the gas-phase reaction Se(NEt2)2 + NH3 → Se(NH2)(NEt2) + HNEt2 | CCSD(T)//PBE0-D3(BJ) (remark: not checked against measurements) | ΔH_298K for the reaction 16.9 kJ mol⁻¹
dissociation of an isolated PtOF2 molecule into PtOF and F⁻ upon capture of a free electron | r2SCAN-D4//ωB97X-D3(BJ) (remark: not checked against measurements; a ground state's spin is unsure) | E_th (thermochemical, 0 K) -0.23 eV
SiOC(CF3)(CHC(CF3)(O))* → hfac* + Si* on the Rh(111) surface, hfac: hexafluoroacetylacetonate | r2SCAN+rVV10//rev-vdW-DF2 (remark: not checked against measurements; the slab's lower magnetic state isn't used) | reaction energy for separately adsorbed reactants and products 0.30 eV
amorphous SiO2 on amorphous InGaZnO4 (model 2), In atom (bonded to 1 N at 2.12 Å and 5 O at 2.13 to 2.31 Å; bonded to the added N; 1.8 Å into the amorphous InGaZnO4 from the interface) at N on O's site with added H (charge 0; 0.6 Å into the amorphous InGaZnO4 from the interface) in a stack | PBEsol ΔSCF on HSE06 geometries (remark: atoms' shifts narrowly missed their lab check; one small model of the interface) | In 3d BE shift (reference: mean peak position inside the amorphous InGaZnO4, defect absent) -0.02 eV | initial-state part of ΔE_B(In 3d) w.r.t. the mean E_B of interior sites in amorphous InGaZnO4 with the defect absent -0.11 eV | final-state contribution to the In 3d core-level shift relative to the mean line inside defect-free amorphous InGaZnO4 0.09 eV
amorphous HfO2, one H2 molecule, at one cell's bottleneck, in a ring of 4 Hf and 4 O atoms, centred 1.61 Å from the nearest atom of the undisturbed glass, closest contact H to O 1.82 Å | PBE0-D3(BJ) on r2SCAN+rVV10 geometries (remark: not checked against measurements; a learned potential made the glass; for the intact gas, which may also react with the glass) | bottleneck energy of the easiest permeation path through the glass, relative to the permeant in vacuum 1.82 eV | overall diffusion barrier along the optimal minimum-energy path (MEP) through the glass, referenced to the lowest-energy site 1.76 eV
amorphous InGaZnO4, O atom (bonded to 1 Ga and 2 Zn; 2.82 Å from the defect) at an O vacancy (charge 0; the missing O was bonded to 1 In, 1 Ga and 1 Zn; nearest metals In at 1.4 Å, Ga at 1.6 Å, Zn at 2.3 Å, Zn at 2.8 Å and Zn at 3.0 Å) | LAK on r2SCAN geometries (remark: such values missed their lab check; a learned potential made the glass) | ¹⁷O quadrupole coupling C_Q (eQV_zz/h) 2.82 MHz
Cu (Fm-3m), Au on Cu's site at the extrinsic stacking fault on (111) | r2SCAN meta-GGA | gold Bader net charge at the nearest site to the fault plane -0.58 e | nearest-neighbour distance of Au at the site closest to the fault plane 2.588 Å | net atomic charge of Au from Bader analysis, far from the fault -0.58 e | d_NN(Au) far from the fault 2.588 Å | V_rel (far from the fault) 7.0 Å3
aqueous [BF4]⁻, tetrahedral, singlet | B3LYP-D4/C-PCM with no outer waters | zero-point energy correction 35.9 kJ mol⁻¹ | harmonic frequency ω of the symmetric stretching vibration of the bonds around B 749 cm⁻¹ | number of atoms coordinated to B 4
cyclo[CH2CH2CH2CH2CH2] adsorbed on Ni-terminated δ-Ni2Si(100) (axes b < a < c) | detailed balance with unit sticking on rev-vdW-DF2 (remark: this method missed its lab check on binding energies) | log10 of the desorption rate constant in s⁻¹ at 200 °C 8.9 | log10 of the desorption rate constant in s⁻¹ at 300 °C 10.2 | log10 of the desorption rate constant in s⁻¹ at 400 °C 11.0
baddeleyite (ZrO2), Li substituting for Zr (LiZr), in its lowest form at each charge | HSE06 hybrid DFT (remark: not checked against measurements) | minimum principal component of the elastic dipole tensor, charge state -1, Fermi level at the valence band maximum (positive for expansion) -7.0 eV | middle eigenvalue of the elastic dipole tensor, charge state -1, E_F at the valence band maximum (positive for lattice expansion) -2.8 eV | largest principal value of the elastic dipole tensor in charge state -1 with the Fermi level at the VBM (positive for lattice expansion) 8.5 eV
OH-terminated β-Ga2O3(010) with 5.8 terminal OH/nm² plus 5.8 bridging OH/nm², reaction O-H* + O-GaEt2* → (O)2GaEt* + C2H6 (later ligand exchange; following O-H* + GaEt3 → O-GaEt2* + C2H6; the grafted Ga is bonded to one O and one OH of the surface), 1.37 nm² cell | HSE06-D3(BJ)//r2SCAN+rVV10 (remark: not checked against measurements) | ΔE_rxn (separated products) -0.18 eV | reaction energy to infinitely separated products (best site among those sampled) -0.33 eV | reaction energy with products still adsorbed -0.57 eV | product desorption energy 0.39 eV
Si (Fd-3m) substitutionally doped with 1.5×10²¹ cm⁻³ N (3.12 at.%), periodic array of neutral dopants, at the undoped r2SCAN lattice, site symmetry 3m, no spin-orbit coupling | HSE06 on r2SCAN geometries (remark: not checked against measurements) | calculated bandgap of the undoped material 1.142 eV
methyl-functionalized amorphous SiO2 (model of SiOCH) with 2.8 Si-CH3/nm² and 1.4 OH/nm², reaction [C2H3O2]* + Ru(chd)(CO)3 → [C2H3O2]Ru(chd)(CO)2* + CO (Ru(chd)(CO)3 = tricarbonyl(1,3-cyclohexadiene)ruthenium) at a full inhibitor layer of acetic acid (bound by AcOH + OH* → C2H3O2* + H2O; 0.7 per nm²), 1.45 nm² cell | rev-vdW-DF2//r2SCAN+rVV10 (remark: not checked against measurements; one patch of a glass that a learned potential made; the slab may have a lower form) | ΔE_rxn (separated reactants → adsorbed products) 1.09 eV | reaction energy between isolated reactants and isolated products 1.20 eV
S at the Σ5 (001) twist GB in bcc Mo, one solute atom per 0.99 nm² | RPBE (remark: the same calculation in r2SCAN missed its lab check) | segregation energy at the most stable site, relative to a substitutional site in bulk Mo (negative = favorable segregation) -2.39 eV
4H-SiC, Mn substituting for Si (MnSi), on the quasi-cubic site of Si, net spin 3 μB at charge 0 and 4 μB at charge -1 | HSE06 hybrid DFT (remark: such values missed their lab check) | photoluminescence linewidth at 0 K for recombination of a conduction-band electron with the defect in charge state 0 0.42 eV | emission FWHM at 0 K for hole capture in charge state -1 0.38 eV
the gas-phase reaction AlCl2(Me-amd) → AlCl2 + Me-amd, Me-amd: N,N'-dimethylacetamidinato | PBE0-D3(BJ) | closest Al···N distance to the leaving ligand in the undissociated reactant 1.894 Å | largest Al-N separation between the centre and the leaving ligand in the reactant 1.897 Å | total Wiberg-Mayer bond order to the leaving ligand 0.98 | net Bader charge on the leaving group in the reactant -0.78 e | electronic dissociation energy to unrelaxed fragments 545 kJ mol⁻¹
interstitial O in amorphous In-Ga-Zn oxide (In:Ga:Zn = 10:1:1), at a site where it rests at charge 0 as a peroxide ion, with O bonded to Ga at 1.86 Å, In at 2.40 Å, and O bonded to Zn at 2.19 Å, In at 2.20 Å, In at 2.22 Å | r2SCAN meta-GGA (remark: a learned potential made the glass; not checked against measurements, and a related check on crystals missed; one site in one model) | ε(0/-2) − E_v 0.42 eV
the gas-phase dissociative ionization e⁻ + CuCl(NH3) → Cu(NH3) + Cl⁺ + 2 e⁻ | PBE0-D3(BJ)//ωB97X-D3(BJ) (remark: not checked against measurements) | E_th (thermochemical, 0 K) 17.85 eV
an extra Rh atom in amorphous SiO2, charge +2, Fermi level at mid-gap, mean over cells' lowest sites | PBEsol on r2SCAN geometries (remark: not checked against measurements; a learned potential made the glass) | formation energy in the Rh-rich limit (bulk Rh reference) 6.51 eV | solution energy relative to an isolated Rh atom -0.16 eV
O vacancy with added F near the amorphous Al2O3/amorphous In3GaZn2O8 interface, 2.6 Å into the amorphous In3GaZn2O8 from interface 1 | HSE06 hybrid DFT (remark: one site in one model; shallow levels aren't counted) | charge state stable throughout the band gap of amorphous In3GaZn2O8 1 e
polar orthorhombic ZrO2 (space group 29) with cation-site Gd at 6.25% and compensating O vacancies on 1.56% of the O sublattice, (111) film at +2% biaxial strain, one quasi-random Zr30Gd2O63 cell | HSE06 on r2SCAN+rVV10 geometries (remark: not checked against measurements; 4f levels left out) | calculated energy band gap (counting any defect levels) 5.08 eV
the aqueous conversion of [In(C6H8N3O2)(H2O)3]²⁺ (octahedral, singlet, ligand bound by 1 amine N, 1 carboxyl O and 1 ring N, protonated at ring N) to [In(C6H8N3O2)(H2O)4]²⁺ (pentagonal bipyramidal, singlet, ligand bound by 1 amine N, 1 carboxyl O and 1 ring N, protonated at ring N), balanced by liquid water; ligand, in any protonation state: L-histidinate | r2SCAN-D4/SMD//B3LYP-D4 with no outer waters (remark: not checked against measurements) | standard free energy change ΔG° at 25 °C 10.4 kJ mol⁻¹
F⁻-mediated splitting of Ge(OH)F2-OGe(OH)3 (GeO2 model cluster) at its Ge–O bond under aqueous conditions, 3 further explicit waters, etchant at 1 mol/L, an alternative to the lowest path found, associative path | ωB97M-V/SMD//B3LYP-D4 (remark: this method missed its lab check) | overall free-energy barrier ΔG‡ (25 °C, largest climb from the reactants or any earlier minimum) 36.8 kJ mol⁻¹
gas-phase electron-impact dissociative ionization PF2Br + e⁻ → F⁺ + PFBr + 2e⁻ | B2GP-PLYP-D3(BJ)//ωB97X-D3(BJ) (remark: not checked against measurements) | E_th (thermochemical, 0 K) 22.52 eV